Simulation summary

Calculations on La₄SiGeBr₄ (P2/m, No. 10) with DFT-LDA (remark: doubtful: it includes the strain energy of another functional's geometry) yield a formation energy referenced to the R3̄m phases of La₂SiBr₂ and La₂GeBr₂ of -0.016 meV/atom.
Calculations on Bi₃CuGeSe₇ (P6₃, No. 173) with MACE-MPA-0 (machine-learned potential) yield a bulk modulus B of 21 GPa.
Calculations on the (111) surface of Fr₂PdBr₆ (Fm3̄m, No. 225) (12.4 Å slab) with GGA-PBEsol yield an electron affinity (EA) of 5.11 eV.
Calculations on the (010) surface of tantalum dioxide (P2₁/c, No. 14) (9.6 Å slab) with vdW-DF2 (remark: doubtful: it includes the strain energy of another functional's geometry) yield a specific surface energy of 1.37 J m⁻².
With MS-B86bl, we obtain for the neutral palladium vacancy in Y₂Pd₂Ga₃ (C2/m, No. 12) (28-atom simulation cell) a N(E) within ~0.4 eV of EF of 0.580 states/eV per atom.
With PET-OMat-S (machine-learned potential), we obtain for Sc₄Pd₂NiZn (R3̄m, No. 166) a minimum optical phonon frequency ω_min at the Γ point (imaginary modes negative) of 58.06 cm⁻¹.
Calculations on the (100) surface of V₃C (Pnma, No. 62) (8.2 Å slab) with DFT-LDA yield a work function φ of 3.92 eV.
With DFT-LDA, we obtain for a platinum substitutional on titanium in rhombohedral barium titanate (substituted fraction x = 1/9) a computed widest DOS gap near the Fermi level EF of 1.923 eV and a computed ε(lowest unoccupied) − ε(highest occupied) of 1.923 eV. In experiments on BaTiO3 (P4mm), the band gap is 3.3 eV (n-type).
With HSE, we obtain for a hafnium substitutional on tin in stannite CZTS (dopant: Hf, 12.5%) a unit-cell edge length a of 5.441 Å, a lattice parameter c of 10.92 Å, an average distance from the dopant site to its 4 nearest neighbors of 2.409 Å and a relative change in mean atomic volume of 0.091 %.
With GGA-PBEsol, we obtain for a vanadium substitutional on molybdenum in a sheet of Cu₂MoSe₄ (substituted fraction x = 1/4) (remark: doubtful) a net μ_spin per cell of 0.497 Bohr magnetons and a maximum spin magnetic moment on a single atom of 0.032 Bohr magnetons.
With GGA-PBEsol, we obtain for a neutral nickel antisite on the gold site in Mg₂NiAu₄ (I4/mmm, No. 139) (vs. pure elements, 28 atoms/cell) a formation energy of 0.68 eV.
Calculations on Mg₂Sc₂Pt₃ (R3̄m, No. 166) with DFT-LDA (remark: doubtful: it includes the strain energy of another functional's geometry) yield an E_f of -1.01 eV per atom.
Calculations on a neutral zinc antisite on the scandium site in ScZn₂Ge (P4/mmm, No. 123) (32-atom simulation cell) with HSE yield a N(E) within ~0.4 eV of EF of 0.261 states/eV per atom.
Calculations on the neutral lead vacancy (site 3 of 3) in MgPb₃S₄ (C2/m, No. 12) (vs. pure elements, 48 atoms/cell) with HSE (remark: doubtful: it includes the strain energy of another functional's geometry) yield a formation energy of 2.19 eV.
Calculations on the (110) surface of Ca2LaCu4Ga2 (C2/m) (7.8 Å film) with r²SCAN yield a specific surface energy of 1.10 J m⁻².
With r²SCAN, we obtain for the neutral oxygen vacancy (site 2 of 2) in K₂PbCr₂O₈ (R3̄m, No. 166) (vs. pure elements, 26 atoms/cell) (remark: doubtful) a formation energy of 2.98 eV.